formula & space group & functional & ΔH_f [eV per atom] \\
\hline
TiCr3Te8 & R-3m & r²SCAN+rVV10 & -0.46 \\